{"formula": "InAl3As4", "sg": "P-43m", "case": "K dopant on an Al site, chemically ordered alloy", "xc": "DFT-r2SCAN", "nearest-neighbor K-As distance (charge state -1) [angstrom]": 2.85, "off-center displacement of K (charge state -1) [angstrom]": 0.60, "nearest-neighbor K-As distance (charge state -2) [angstrom]": 2.96, "off-center displacement of K (charge state -2) [angstrom]": 0.80}